DFT results

Calculations on CsWReSiN6 (I41/a) with r2SCAN meta-GGA yield a volume per atom of 19.9 Å³/atom.